Simulation summary

Formula	Space group	Case	Functional	Electron affinity (EA) [eV]
LiBeAs	P4/nmm	(100) surface, 11.3 Å film	GGA-PBE	2.97